Compound; Space group; System; Functional; Remark; Result; experiment
Bi2MnMgS4Cl2; C2/m, no. 12; neutral Cl self-interstitial (Cl_i), 30-atom cell; DFT-r2SCAN; not the ground state; largest shift of a host atom 0.784 Å; -
calcium hexafluorotitanate (001) surface; Fm-3m, no. 225; 8.2 Å film; DFT-r2SCAN; -; surface energy 0.30 J/m2; -
HfIr2Zn; Fm-3m; (110) surface, 4.4 Å film; DFT-HSE06; -; work function 4.43 eV; -
anatase (titanium dioxide); -; (110) slab, 4.0 Å film; LAK; -; theoretical band gap 2.36 eV; bulk TiO2 (anatase, I41/amd): band gap = 3.2 eV (bulk)
AlInNSb; P3m1, no. 156; -; vdW-DF-cx; -; volume 22.1 Å³/atom; -
Ba3GaO5; I4/mcm; neutral Ga vacancy, 36-atom cell, from the pure elements; OFR2; doubtful: it includes the strain energy of another functional's geometry; formation energy 5.55 eV; -
K4AuCuAsP; Cm; -; SCAN; doubtful: it includes the strain energy of another functional's geometry; energy of mixing from K4AuCuAs2 and K4AuCuP2 in the C2/m structure 0.658 meV/atom; -
disilicon dinitride oxide; Cmc21, no. 36; Na at the Si position (Na_Si), 1 in 12; DFT-HSE06; doubtful: it includes the strain energy of another functional's geometry; substitution energy 10.33 eV; -
Zn2Ni5As (100) surface; I4/mmm, no. 139; 9.0 Å film; DFT-HSE06; -; theoretical band gap 0.00 eV; -
Ti5HfC3; C2/m, no. 12; neutral C vacancy (V_C) (site 4 of 4), 36-atom cell; DFT-PBEsol; -; density of states within about 0.4 eV of the Fermi level 0.745 states/eV per atom; -
ordered Ga0.5Al0.5Sb (100) surface; Pca21, no. 29; 15.0 Å film; DFT-r2SCAN; -; surface energy 0.47 J/m2; -
WPd6In; P4/mmm; -; r2SCAN-L; -; volume 15.7 Å³/atom; -
Ni2PtB; Cmcm, no. 63; -; PET-OMat-S (machine-learned potential); -; lowest optical phonon at the zone centre (negative if imaginary) 79.08 cm⁻¹; -
AlAuTa2 (100) surface; I4/mmm, no. 139; 3.9 Å film; PET-MAD-S 1.6 (machine-learned potential); -; surface energy 2.24 J/m2; -
OsFrF6; R-3, no. 148; -; DFT-r2SCAN; -; largest spin moment on one atom 2.281 μB; -
4H-gallium selenide; -; nanosheet, 2 layers; HSE06@PBE; -; ionization energy 5.87 eV; GaSe (phase not stated): ionisation energy = 5.4 eV
NiCoSrP2; I-4m2, no. 119; -; DFT (LDA); -; net magnetic moment 0.00 μB/atom; -
ordered CuGa0.75Al0.25O2; P2/m, no. 10; neutral Al on the Ga site (Al_Ga) (site 2 of 3), 32-atom cell, from the pure elements; MACE-MPA-0 (machine-learned potential); -; formation energy -2.89 eV; -
CrRh2Se4; P-1; neutral Rh vacancy, 28-atom cell; vdW-DF-C09; -; "density of states within about 0.4 eV of the Fermi level 0.421 states/eV per atom; spin polarisation near the Fermi level 2.78 %; net spin moment of the cell 0.253 μB; largest spin moment on one atom 3.023 μB"; -
A15 RhCr3; -; Lu at the Rh position (Lu_Rh), 12.5% Lu; DFT-PBEsol; -; "density of states within about 0.4 eV of the Fermi level 1.334 states/eV per atom; spin polarisation near the Fermi level 0.66 %; largest spin moment on one atom 0.107 μB"; -
CuSrNaF6; P312, no. 149; -; DD-r2SCANH; -; "theoretical gap between filled and empty levels 7.563 eV; largest spin moment on one atom 1.469 μB"; -
Sc3SiN (100) surface; P4/mbm, no. 127; 6.0 Å film; DFT-HSE06; doubtful: it includes the strain energy of another functional's geometry; surface energy 1.38 J/m2; -
Pt2Rh2Ti3; C2/m, no. 12; -; DFT-r2SCAN; -; theoretical band gap 0.00 eV; -
Zn5NiPd; P4/mmm, no. 123; -; r2SCAN+rVV10; -; density of states within about 0.4 eV of the Fermi level 0.331 states/eV per atom; -